* BaPbZr$_2$O$_6$ (space group P4/mmm), -1.5% uniaxial strain along [110]: PET-OMAD-S (machine-learned potential) energy relative to the unstrained cell 2.020 meV/atom, uniaxial stress, positive in tension -3.027 GPa
* MoFeGa (space group I4mm), +3.6% uniaxial strain along [001]: SevenNet-0 (machine-learned potential) (remark: doubtful: it relaxed to a cell whose proportions differ from the given one's by over 8%) energy relative to the unstrained cell 3.899 meV/atom, uniaxial stress, positive in tension 2.596 GPa
* Ga$_2$SeS (space group P6$_3$mc), +2% uniaxial strain along [1-100]: SevenNet-l3i5+D3(BJ) (machine-learned potential) energy relative to the unstrained cell 2.048 meV/atom, uniaxial stress, positive in tension 1.419 GPa
* Mo2SSe3 (space group P3m1), +1.5% biaxial strain in the (0001) plane, other dimensions held: PBE+D3(BJ) energy relative to the unstrained cell 6.167 meV/atom, mean in-plane stress, positive in tension 3.459 GPa
* Mo$_2$Ru$_5$Co (space group Amm2), -1% biaxial strain in the (010) plane: MACE-MPA-0 (machine-learned potential) energy relative to the unstrained cell 4.994 meV/atom, mean in-plane stress, positive in tension -5.785 GPa
* SnSiO4 (space group P21), -1.5% biaxial strain in the (010) plane: rigid-ion Morse (force field) (remark: doubtful: it relaxed to a cell whose proportions differ from the given one's by over 8%) energy relative to the unstrained cell 1.034 meV/atom, mean in-plane stress, positive in tension -0.810 GPa
* MgCdS$_2$ (space group P3m1), -3% uniaxial strain along [11-20], other dimensions held: PBEsol energy relative to the unstrained cell 6.201 meV/atom, uniaxial stress, positive in tension -2.635 GPa
* TiAl$_2$ (space group Cmmm), -3.6% biaxial strain in the (001) plane, other dimensions held: EAM (force field) energy relative to the unstrained cell 45.40 meV/atom, mean in-plane stress, positive in tension -13.43 GPa
* Sn$_3$Ge$_5$ (space group P3m1), +2.25% uniaxial strain along [11-20]: GFN1-xTB (tight binding) energy relative to the unstrained cell 1.355 meV/atom, uniaxial stress, positive in tension 0.806 GPa
* cassiterite (SnO$_2$), +1.2% shear strain between [001] and [100]: MACE-MPA-0 (machine-learned potential) energy relative to the unstrained cell 0.483 meV/atom, shear stress 1.032 GPa
* Rb$_2$PtS$_2$ (space group Immm), -2.4% uniaxial strain along [100]: CHGNet 0.3.0 (machine-learned potential) energy relative to the unstrained cell 2.888 meV/atom, uniaxial stress, positive in tension -1.179 GPa
* rock-salt SnTe, +2% biaxial strain in the (001) plane: LDA energy relative to the unstrained cell 10.33 meV/atom, mean in-plane stress, positive in tension 2.599 GPa
* ZnSiO$_3$ (space group Ibam), +1% uniaxial strain along [010]: SevenNet-0 (machine-learned potential) (remark: doubtful) energy relative to the unstrained cell 0.162 meV/atom, uniaxial stress, positive in tension 0.345 GPa
* GaAlNP (space group Pmm2), +0.5% uniaxial strain along [100]: LDA (remark: doubtful: it includes the strain energy of another functional's geometry) energy relative to the unstrained cell 1.527 meV/atom
* ZnS (space group P3m1), +2.4% uniaxial strain along [1-100], other dimensions held: Stillinger-Weber (force field) energy relative to the unstrained cell 3.526 meV/atom, uniaxial stress, positive in tension 2.368 GPa
* Al$_3$B$_5$As$_8$ (space group Cm), +1% biaxial strain in the (010) plane: PET-MAD-S 1.6 (machine-learned potential) energy relative to the unstrained cell 2.341 meV/atom, mean in-plane stress, positive in tension 2.059 GPa
* CuAu-type InGaAs$_2$, -0.75% biaxial strain in the (001) plane: revPBE energy relative to the unstrained cell 0.888 meV/atom, mean in-plane stress, positive in tension -0.629 GPa
* CrMnO$_4$ (space group P2$_1$/m), -1.6% uniaxial strain along [001]: MACE-MPA-0 (machine-learned potential) energy relative to the unstrained cell 1.208 meV/atom, uniaxial stress, positive in tension -2.117 GPa
* Ga3AlN4 (space group P3m1), -1.5% uniaxial strain along [0001]: PBE energy relative to the unstrained cell 2.750 meV/atom, uniaxial stress, positive in tension -4.959 GPa
* K$_2$TiF$_6$ (space group P$\bar{3}$m1), +1.5% shear strain between [11-20] and [1-100]: PET-OMat-S (machine-learned potential) energy relative to the unstrained cell 0.197 meV/atom, shear stress 0.273 GPa
* HfTiGeSi$_3$ (space group C2), -0.8% biaxial strain in the (010) plane: PET-OMat-S (machine-learned potential) energy relative to the unstrained cell 2.165 meV/atom, mean in-plane stress, positive in tension -2.836 GPa
* RuCo$_2$Ni$_2$Si$_{10}$ (space group R3m), +2.4% biaxial strain in the (0001) plane: PET-OMat-S (machine-learned potential) energy relative to the unstrained cell 9.348 meV/atom, mean in-plane stress, positive in tension 4.870 GPa
* CdSnO$_3$ (space group C2/m), -0.8% biaxial strain in the (100) plane: PBEsol energy relative to the unstrained cell 1.020 meV/atom, mean in-plane stress, positive in tension -1.259 GPa
* AlBNP (space group P3m1), -1% biaxial strain in the (0001) plane: PET-OMat-S (machine-learned potential) energy relative to the unstrained cell 2.946 meV/atom, mean in-plane stress, positive in tension -4.154 GPa